Computed values

InAlAsSb (space group Pmm2, #25), +2.4% strain applied along the [010] axis by HISS+SOC => calculated band gap 1.02 eV
TiPtSi (space group F-43m, #216), pressurized to 6 GPa by HSE06 => calculated band gap 1.65 eV
Li2Ga2S3Se (space group C2, #5) by HSE06 => calculated band gap 3.91 eV
WHfTiO6 (space group P312, #149) by r2SCAN => calculated band gap 0.00 eV
TiNbWAl9 (space group Fmm2, #42) by HSE06 => calculated band gap 0.00 eV
Mg2Ru2P (space group P4/mbm, #127) by HSE06 => calculated band gap 0.00 eV
Ga5PBi3Sb (space group Imm2, #44) by LDA => calculated band gap 0.00 eV
MgCdCu4O6 (space group Pmm2, #25) by HSE03 (remark: doubtful: a missing or small moment may come from starting with too little spin, or none) => calculated band gap 0.00 eV
Cu2ZnSnS4 (space group I-42m, #121) by HSE06 => calculated band gap 1.26 eV
Hg3Se2Te (space group C2, #5) by HSE06 => calculated band gap 0.91 eV
CoNiZnSn (space group F-43m, #216) by PBEsol+SOC => calculated band gap 0.00 eV
Ga3PAs2 (space group Cmc21, #36), in the Al3PAs2 lattice by r2SCAN+SOC => calculated band gap 1.16 eV